{"formula": "H-passivated 4H-SiC(000-1) surface with bilayer steps", "case": "reaction H* + H* → H2(g) (recombinative desorption) at an atom of a step's edge and the lower terrace's nearest (Si-H and C-H), surface supercell of 2.62 nm²", "xc": "rev-vdW-DF2//r2SCAN+rVV10", "remark": "not checked against measurements; a state with two lone dangling bonds may have a lower, spin-polarized form", "reaction energy including product desorption [eV]": 3.48}